First-principles data

formula; case; theory; remark; quadrupole coupling C_Q of ⁷¹Ga [MHz]
a-InGaZnO (In:Ga:Zn = 1:1:4); Ga atom (bonded to 4 O at 1.84 to 1.90 Å), defect-free, quenched sample 1; LAK on r2SCAN geometries; "such values missed their lab check; a learned potential made the glass"; 32.7